Calculated properties

Pd<sub>5</sub>AuIn<sub>6</sub>(001) surface (No. 10), 7.0 Å film | PBEsol (remark: doubtful) | electronic density of states near the Fermi level (within about 0.2 eV) 0.522 states/eV per atom
MgAg<sub>3</sub>Ga<sub>3</sub>(10-11) surface (No. 166), 12.6 Å film | HSE06 (remark: doubtful) | electronic density of states near the Fermi level (within about 0.2 eV) 0.234 states/eV per atom
TiTaSn(001) surface (No. 139), 21.9 Å film | TASK | electronic density of states near the Fermi level (within about 0.2 eV) 0.467 states/eV per atom
TiNbAl (No. 194) | PBEsol | electronic density of states near the Fermi level (within about 0.2 eV) 0.453 states/eV per atom | Voigt–Reuss–Hill shear modulus 81.40 GPa | VRH Young's modulus 206.3 GPa | elastic constant C<sub>11</sub> 267.8 GPa | elastic constant C<sub>12</sub> 110.0 GPa | elastic constant C<sub>13</sub> 63.96 GPa
Ti<sub>4</sub>MoN<sub>4</sub>(101) surface (No. 87), 10.7 Å film | HISS | electronic density of states near the Fermi level (within about 0.2 eV) 0.320 states/eV per atom
FrNa<sub>2</sub>Bi(100) surface (No. 59), 8.2 Å film | r2SCAN+D3(BJ)-ATM+SOC | electronic density of states near the Fermi level (within about 0.2 eV) 0.425 states/eV per atom
MoPd<sub>2</sub>Au<sub>2</sub> (No. 164) | r2SCAN+SOC | electronic density of states near the Fermi level (within about 0.2 eV) 0.732 states/eV per atom
WPt<sub>2</sub>, slab model of the (010) surface, about 8 Å thick | MS0 | electronic density of states near the Fermi level (within about 0.2 eV) 0.862 states/eV per atom
V2WSi6 (C222), (001) surface, 12.7 Å film | optB86b-vdW | electronic density of states near the Fermi level (within about 0.2 eV) 0.618 states/eV per atom | near-E<sub>F</sub> spin polarization -12.41 % | maximum spin magnetic moment on a single atom 0.840 Bohr magnetons
Sc<sub>5</sub>Co<sub>4</sub>Pd(101) surface (No. 123), 9.1 Å film | BEEF-vdW | electronic density of states near the Fermi level (within about 0.2 eV) 0.851 states/eV per atom
La<sub>2</sub>InGe(010) surface (No. 38), 13.9 Å film | HSE06 | electronic density of states near the Fermi level (within about 0.2 eV) 0.783 states/eV per atom
La<sub>2</sub>AlSi(110) surface (No. 11), 10.0 Å film | TM | electronic density of states near the Fermi level (within about 0.2 eV) 0.726 states/eV per atom